Task: estimate the r2SCAN+rVV10//rev-vdW-DF2 result for dissociation of adsorbed Pt(CO) into adsorbed Pt and adsorbed CO on Si-terminated PtSi(011) (axes b < a < c) precovered with 15.8 Si atoms/nm² (1.58 nm² cell) (remark: the same calculation in rev-vdW-DF2 missed its lab check on clean surfaces' barriers; the surface itself rearranges; the search may have missed a lower arrangement of the layer).
Answer: activation energy from the adsorbed reactant 1.50 eV and reverse barrier referenced to the products adsorbed separately 1.00 eV

Task: estimate the HSE06 on r2SCAN geometries result for an O atom (bonded to 2 In, 1 Ga and 1 Zn; 3.26 Å from the defect) at an O vacancy holding two H (charge +2; as one H on metal and a hydroxyl; the missing O was bonded to 3 In and 1 Ga; nearest metals Ga at 1.8 Å, In at 2.2 Å, In at 2.5 Å, In at 2.8 Å and In at 3.6 Å) in amorphous mixed oxide of indium, gallium and zinc in the atomic proportions 10:1:1 (remark: such values missed their lab check; a learned potential made the glass; includes a lasting rearrangement of the glass).
Answer: ¹⁷O C_Q 2.71 MHz

Q: What does RPBE//rev-vdW-DF2 give for CCCHC(CF)O* dissociating to CCCHC(C)O* + F* on Al/Cu-terminated θ-CuAl2(101) (remark: not checked against measurements)?
A: The ΔE_r (each adsorbed species calculated separately) is -2.03 eV.

Q: What does rev-vdW-DF2 give for the hexagonal MoSi2(10-11) surface (Si-terminated) containing one Rh-on-Mo point defect at a depth of 4.6 Å (remark: this method missed its lab check on pure metals)?
A: The substitution energy of Rh for Mo relative to bulk Rh and bulk Mo is 0.36 eV.

Q: What does HSE06 ΔSCF give for an Al atom (bonded to 2 O at 1.77 to 1.79 Å, 1 C at 1.97 Å and 1 Al at 2.59 Å; 2.0 Å from the defect's centre; 1.1 Å into the amorphous Al2O3 from the interface at the C face (000-1) of 4H-SiC) at an O vacancy (charge -1; spin moment 1 μB; 1.8 Å into the amorphous Al2O3 from the interface at the C face (000-1) of 4H-SiC) in a stack of Al2O3 on (0001)-oriented SiC (4H polytype) (remark: atoms' shifts narrowly missed their lab check; one small model of the interface; the mean of any spin-split line; the frozen core made Al's shifts 12% off in test molecules)?
A: The Al 2p chemical shift from the average binding energy in the bulk-like region of the amorphous Al2O3 in the absence of the defect is -2.05 eV.

Task: estimate the DFT (LDA) result for rutile TiO2 with 1 Sc for Ti and 1 Sb for Ti in 16 formula units (lowest arrangement found, stress-free, space group Fmmm, the ideal rutile cell's axes a ≤ b, single domain at 0 K and fixed strain) (remark: the same calculation in r2SCAN+rVV10 missed its lab check; a very soft mode makes the permittivity uncertain along one axis; functionals disagree over twofold along one direction; functionals disagree on whether it's polar; undoped rutile TiO2 comes out much too soft).
Answer: mean static dielectric constant ε_0 1200, zero-frequency relative permittivity along a 405, static dielectric constant along b 405 and static relative permittivity along the c axis 2790

Task: estimate the r2SCAN+rVV10 result for zinc and tungsten co-doped GaN, hexagonal BN-like polymorph with planarity enforced, 25% and 8.33% of cation sites respectively (stress-free, one quasi-random Ga32Zn12W4N48 cell).
Answer: effective coordination number of Ga 3.5, average bond distance of Ga to its bonded neighbors 1.942 Å, effective coordination number of W 4.0, average bond distance of W to its bonded neighbors 1.917 Å, effective coordination number of Zn 3.6 and average bond distance of Zn to its bonded neighbors 2.020 Å

Q: What does HSE06 ΔSCF give for a Si atom (bonded to 1 O at 1.67 Å and 3 N at 1.69 to 1.71 Å; 1.6 Å from the defect's centre; 1.4 Å into the amorphous Si2N2O from the interface) at an N vacancy (charge +1; 0.7 Å into the amorphous Si2N2O from the interface) in a stack of Si(001)–Si2N2O interface (remark: atoms' shifts narrowly missed their lab check; one small model of the interface; atoms move off their sites; the frozen core made Si's shifts 12% too large in test molecules; includes this model's interface dipole)?
A: The Si 2p binding energy minus its mean over interior atoms of the silicon without the defect is 2.66 eV.

Task: estimate the r2SCAN+rVV10 on rev-vdW-DF2 geometries result for an ordered monolayer of the thiol C6HF5S (R-SH → RS* + ½ H2, R = pentafluorophenyl) on (100) face of bare copper (3.16 molecules per nm², 2 per cell) (remark: this kind of calculation missed its lab check; without the metal adatoms that real thiolates bind; such changes were mostly too negative).
Answer: overlayer-induced change in work function ΔW 0.24 eV

Q: What does ωB97X-D3(BJ) give for gaseous As(iPr)3 (name: triisopropylarsine)?
A: The stockholder (Hirshfeld) charge on As is 0.15 e and the Hirshfeld charge on each isopropyl ligand is -0.05 e.

Task: estimate the B2GP-PLYP-D3(BJ)//ωB97X-D3(BJ) result for the gas-phase ion-pair formation e⁻ + MgCpPh → MgPh⁺ + Cp⁻ + e⁻ (remark: not checked against measurements).
Answer: thermochemical threshold at 0 K 8.34 eV

Task: estimate the r2SCAN+rVV10 result for clean monoclinic HfO2(001) substrate after MoCl5 adsorption (coverage 0.95 per nm², intact) (remark: the surface is metastable, as it has a lower form).
Answer: minimum Cl-Hf distance between adsorbate Cl and surface Hf 2.75 Å, minimum Mo-O distance between adsorbate Mo and surface O 1.78 Å and largest change in Mo-Cl bond length on adsorption 0.266 Å

Task: estimate the r2SCAN+rVV10 result for a loss peak (mostly the C-H stretch of CH3 bonded to C; the lower in wavenumber of 2 such) in the infrared difference spectrum (after less before, reacting groups only, field normal to the surface, 20 cm-1 line width) of the step Et* + H* → C2H6 (earlier: C2H6 dissociates at a bond to H) on clean (111) surface of rhodium (1.0 nm² cell) (remark: such values missed their lab check in r2SCAN+rVV10; the product may have lower forms).
Answer: harmonic frequency ω 2760 cm^-1

Q: What does DFT-HSE06 give for the complex formed by N at an interstitial site and C at an interstitial site (N_i–C_i) in diamond cubic silicon (net spin 1 μB at charge 0 and 0 μB at charge -1)?
A: The (0/-) defect level above the top of the valence band is 0.86 eV and the (0/-) defect level below the bottom of the conduction band is 0.28 eV.

Task: estimate the PBEsol on HSE06 geometries result for P on Si's site next to vanadium (V, which isn't a vacancy) on Si's site in 4H-SiC in P63mc (4H polytype, charge +1, spin 1/2, on the quasi-cubic site of Si and the quasi-cubic site of Si, about C1 symmetry, nucleus: P with 4 C at 1.78 to 1.82 Å, part of the defect, 3.12 Å from the atom with the most spin) (remark: the isotropic part lacks core polarization; in a test radical the isotropic part was over 25% off the all-electron value).
Answer: ³¹P Fermi contact hyperfine constant 135 MHz and b(³¹P) (A∥ = a + 2b) 6.14 MHz

Q: What does r2SCAN with HSE06 band edges give for N on O's site in HfSiO4 in I41/amd (in the growth that favours it most, with chemical potentials relative to the elements of -1.03 eV for N and -3.85 eV for O) (remark: not checked against measurements)?
A: The charge-state +3 formation energy (E_F at the VB maximum) is -1.27 eV, the charge-state +2 formation energy (E_F at the VB maximum) is 0.42 eV, the charge-state +1 formation energy (E_F at the VB maximum) is 1.16 eV, the charge-state 0 formation energy (E_F at the VB maximum) is 2.52 eV, the charge-state -1 formation energy (E_F at the VB maximum) is 5.14 eV and the midgap formation energy is 1.51 eV.

Task: estimate the r2SCAN+rVV10 result for the reaction C2H2(g) → C2H2* (addition to dangling bonds; one C atom bonds to the bare site) at a bare C atom on diamond(001)-2x1, H-covered except at the site (a neighbouring C bears H, 1.01 nm² cell).
Answer: change in activation energy on including ZPE, with the adsorbed state as the initial state -0.02 eV, change in the transition-state energy on including ZPE, versus separated reactants 0.01 eV, ZPE correction to the adsorption energy of the unreacted adsorbed state 0.02 eV and ZPE(product) − ZPE(separated reactants) 0.11 eV

Q: What does DFT-r2SCAN give for substitutional F on the O site in amorphous In-Ga-O (In:Ga = 1:5) (remark: a learned potential made the glass; not checked against measurements)?
A: The SD over sites of the energy of incorporation from ½F2 into an existing oxygen vacancy (charge +2 before, +1 after, Fermi level at the conduction band edge) is 0.74 eV.

Q: What does PBEsol at r2SCAN's lattice give for the complex formed by a Si-for-In substitution and a N-for-P substitution (Si_In–N_P) in zinc blende indium phosphide (charge +1, C3v symmetry, local vibrational mode: the highest of 6, mainly a stretch of Si-N)?
A: The harmonic vibrational frequency (64-site supercell, single k-point) is 615 cm^-1.

Task: estimate the RPBE on r2SCAN+rVV10 geometries result for a shorted capacitor of tetragonal (P4mm) PbZr0.5Ti0.5O3 (001) between Rh-ended RhAl(001) electrodes (17 cation planes thick, ending in (Zr,Ti)O2, ordered alloy, CsCl-type RhAl strained to fit the film, abrupt single-domain model) (remark: the same calculation in r2SCAN+rVV10 missed its lab check; the electrode is strained by up to 5.2%; carriers spilled into the film in r2SCAN+rVV10, so barriers and fields reflect a pinned band edge, not the interface; includes any change in the interface's bonding).
Answer: change in electron Schottky barrier height on polarization reversal (P away from minus toward the electrode) 1.36 eV

Q: What does PBE0-D3(BJ)//ωB97X-D3(BJ) give for Cr(CO)4(PF3) → Cr(CO)3(PF3) + CO (gas phase) (remark: not checked against measurements)?
A: The BDE(0 K) is 1.86 eV.

Task: estimate the BEEF-vdW on rev-vdW-DF2 geometries result for an ordered monolayer of the phosphonic acid C10H6F17O3P (R-PO(OH)2 → RPO3H* + H*, R = 1H,1H,2H,2H-perfluorodecyl, H* on a surface anion) on bare rutile GeO2(110) (2.24 molecules per nm², 2 per cell) (remark: not checked against measurements; sensitive to the slab's thickness; protons moved, so the layer isn't quite the equation's product).
Answer: average reaction energy per adsorbate (uncoated surface and gas as reference, negative = favourable) -3.10 eV

Q: What does DFT-r2SCAN give for an O atom (neighbours Zn at 1.91 Å (which has 3 O), Zn at 1.98 Å (4 O), Zn at 2.05 Å (4 O), In at 2.27 Å (5 O); 1.65 Å from the defect) at an O vacancy (charge +2; the missing O was bonded to 4 Zn; nearest metals Zn at 1.9 Å, Zn at 2.2 Å, Zn at 2.5 Å, Zn at 2.5 Å and Zn at 3.3 Å) in amorphous oxide of In and Zn in the atomic ratio 1:5 (remark: such values missed their lab check; a learned potential made the glass; the sign means little, as η is near 1)?
A: The ¹⁷O C_Q is 1.88 MHz and the η_Q is 0.97.

Q: What does r2SCAN ΔSCF give for an O atom (neighbours Zn at 1.84 Å (which has 4 O), Zn at 1.86 Å (4 O), In at 2.05 Å (5 O); 3.91 Å from the defect) at interstitial H (charge -1; as H on metal; nearest metals Zn at 1.6 Å, In at 2.0 Å, Zn at 2.4 Å, Zn at 2.7 Å and Zn at 3.1 Å) in amorphous oxide of In and Zn in the atomic ratio 1:1 (remark: not checked against measurements; a learned potential made the glass; usually not the lowest form at this charge; includes a lasting rearrangement of the glass; without the cell's charged background, about 0.2 eV higher per unit of positive charge)?
A: The O 1s binding energy relative to the average for oxygen in the defect-free film is -0.41 eV.